Calculated properties

* SrAlSi5O2N7 [P1, #1]: r2SCAN+SOC valence spin splitting 0.00 meV, conduction spin splitting 0.00 meV
* C14H9BrN2O2 [P21, #4]: r2SCAN+SOC valence spin splitting 2 meV, conduction spin splitting 1 meV
* NaIBr [C2/m, #12]: r2SCAN+SOC valence spin splitting 0.00 meV, valence spin splitting coefficient α 0.00 eV Å, conduction spin splitting 0.00 meV, conduction spin splitting coefficient α 0.00 eV Å
* K3Tl2GaBr6 [C2/m, #12]: r2SCAN+SOC valence spin splitting 0.00 meV, valence spin splitting coefficient α 0.00 eV Å, conduction spin splitting 0.00 meV, conduction spin splitting coefficient α 0.00 eV Å
* K2Th(AsO4)2 [P21/c, #14]: r2SCAN+SOC valence spin splitting 0.00 meV, valence spin splitting coefficient α 0.00 eV Å, conduction spin splitting 0.00 meV, conduction spin splitting coefficient α 0.00 eV Å
* NaLi3(NH2)4 [I-4]: r2SCAN+SOC valence spin splitting 0.00 meV, conduction spin splitting 0.00 meV
* Cs4AsBr [C2/c, #15]: r2SCAN+SOC valence spin splitting 0.00 meV, valence spin splitting coefficient α 0.00 eV Å, conduction spin splitting 0.00 meV, conduction spin splitting coefficient α 0.00 eV Å
* InNbF6 [R-3, #148]: r2SCAN+SOC valence spin splitting 0.00 meV, valence spin splitting coefficient α 0.00 eV Å, conduction split off energy 0.13 eV, conduction spin splitting 0.00 meV, conduction spin splitting coefficient α 0.00 eV Å